DFT results

## NiAs-type MgTe(11-20) surface, 8.4 Å thick layer
HSE06 hybrid DFT results
ionization energy: 6.3 eV